Calculated properties

CaReF6 (space group R-3m), on the lattice of SrReF6
functional: PBEsol
net magnetization: 0.4 μB/atom

La2Mn2O3Te2 (space group I4/mmm), using the La2Mn2O3Se2 cell parameters
functional: r²SCAN
net magnetization: 0.0 μB/atom

CuSnF6 (space group P-1), -4.5% uniaxial deformation along [010], cell otherwise fixed
functional: r²SCAN
net magnetization: 0.1 μB/atom

Mn2InP2 (space group Cmmm)
functional: AM05
remark: not the ground state
net magnetization: 0.5 μB/atom

CrMo2Fe6Si3 (space group Immm)
functional: PBEsol
net magnetization: 0.5 μB/atom

Sc2Fe3Ir (space group R-3m)
functional: WC
net magnetization: 0.8 μB/atom

ScTiFe2Re2 (space group Imm2)
functional: PBEsol
net magnetization: 0.4 μB/atom

VFe2ScN (space group P4/mmm)
functional: TM
net magnetization: 0.2 μB/atom